- CuGa5O8 (F-43m), point defect Ne_{i}: r2SCAN meta-GGA relaxation volume of one Ne interstitial 12.8 Å³, change in total cell magnetisation on addition of one neon atom 0.23 μB